Calculated properties

Within MACE-MPA-0 (machine-learned potential), intermetallic Nb7Cu (P4/mmm, no. 123) is found to have a ΔHf of 0.04 eV atom⁻¹.
Mg2AsN3 (Cmc2_1, no. 36) was studied in PBEsol+D3(BJ) (remark: doubtful: it includes the strain energy of another functional's geometry), where its ΔHf equals -0.63 eV atom⁻¹.